Simulation summary

r2SCAN gives Cl on O's site in monoclinic ZrO2 (space group P21/c) (charge +3, on the O site with 3 Zr at 2.05 to 2.16 Å, atom: Zr with 6 O at 2.00 to 2.30 Å and 1 Cl at 2.50 Å, 2.4 Å from the defect) (remark: metastable, as the same atoms form a lower defect) a net Bader charge on Zr in the ground state of 2.59 e and a Zr Bader charge variation ΔQ with respect to the perfect lattice of -0.07 e.